First-principles data

TaTiHfNb3Si4 (Pm) / PET-OMat-S (machine-learned potential) / transverse sound velocity vt of the polycrystalline aggregate: 3.642 km/s / Debye characteristic temperature from elastic data: 475.4 K
Rb4CsF5 (C2/m) / GGA-PBEsol / average electronic part of the relative permittivity: 2.210 / polarization-averaged long-wavelength refractive index: 1.487
Cd2Pb4Se5Te (P-3m1), -0.75% biaxial strain parallel to (0001) / r²SCAN / V/N: 27.8 A^3/atom
Ti4PAsBiSb (P2/m), +1.5% biaxial strain parallel to (001) / GGA-PBEsol (remark: without LO-TO splitting) / highest optical phonon frequency at Γ: 441 cm⁻¹